DFT results

Pd$_{3}$Ni(100) (#139), 7.6 Å thick; HSE03 (remark: doubtful: it includes the strain energy of another functional's geometry); surface energy per unit area 1.21 J/m²
CoMnS$_{3}$(010) (#11), 8.2 Å thick; PET-OMat-S (machine-learned potential); surface energy per unit area 0.66 J/m²
YCu4P2 (P42/mnm), (001) surface, 3.7 Å film; optB86b-vdW (remark: doubtful: it includes the strain energy of another functional's geometry); surface energy per unit area 1.47 J/m²
La$_{5}$As$_{4}$S(110) (#139), 12.1 Å thick; vdW-DF-cx (remark: doubtful: it includes the strain energy of another functional's geometry); surface energy per unit area 0.80 J/m²
MgSc$_{2}$Se(11$\bar{2}$0) (#166), 9.0 Å thick; PET-OMat-S (machine-learned potential); surface energy per unit area 0.83 J/m²
InAl$_{3}$P$_{3}$Sb(11$\bar{2}$0) (#160), 8.1 Å thick; PET-OMAD-S (machine-learned potential); surface energy per unit area 0.71 J/m²
In$_{5}$NP$_{3}$As(010) (#8), 6.1 Å thick; MS1 (remark: doubtful: it includes the strain energy of another functional's geometry); surface energy per unit area 0.65 J/m²
Sc$_{3}$Pd$_{2}$Zn(110) (#123), 7.0 Å thick; HSEsol (remark: doubtful: it includes the strain energy of another functional's geometry); surface energy per unit area 1.44 J/m²